First-principles data

HSE06 run on Sn₂CrO₆ (space group P4₂/mnm) finished: calculated band gap E_g = 2.13 eV
HLE17 run on ZrW₂S₅Te (space group Cm) finished: calculated minimum direct band gap = 0.435 eV